First-principles data

crystal, system, method, remark, result
amorphous InGaZnO4 of low density (5.53 g/cm³), "O atom (bonded to 1 In, 1 Ga and 2 Zn at 1.85 to 2.28 Å), defect-free, quenched sample 2", r²SCAN, such values missed their lab check; a learned potential made the glass, quadrupole coupling C_Q of ¹⁷O -3.86 MHz; field-gradient asymmetry η 0.18
(101) face of alpha-cristobalite SiO2 carrying 4.9 hydroxyls per square nanometre as single silanols, "C atom (in C6H16NSi; bonded to 3 H and Si; one of 2 alike) of the adsorbed product of the step O-H* + SiMe3(NEt2) → O-SiMe2(NEt2)* + CH4, coverage 0.61 per nm²", PBEsol ΔSCF on r2SCAN+rVV10 geometries, "its lab check passed, but had no case like this; the product may have lower forms", "core-level C 1s binding energy (from the vacuum level of the adsorbate-free surface, calibrated to one measured line) 289.96 eV"
initially bare m-HfO2(-111) after substitution of 1.5 O/nm² by 2 F per O removed, "reaction O(surface) + 2 HF(g) → 2 F(surface) + H2O(g), 1.31 nm² cell", RPBE//r2SCAN+rVV10, not checked against measurements, mean reaction energy (from zero up to this coverage) -1.87 eV; mean reaction energy (from 0.8 per nm² up to this coverage) -1.81 eV
clean ruthenium (0001) surface, "reaction HfCp(NMe2)3 → Hf(C5H5)(NMe2)2* + NMe2* (HfCp(NMe2)3 = (cyclopentadienyl)tris(dimethylamido)hafnium) at a full inhibitor layer of butanal (bound by butanal → C4H7O* + ½ H2; 3.8 per nm²), 1.57 nm² cell", r2SCAN+rVV10, not checked against measurements, reaction energy (from the separated reactants to the adsorbed products) 0.98 eV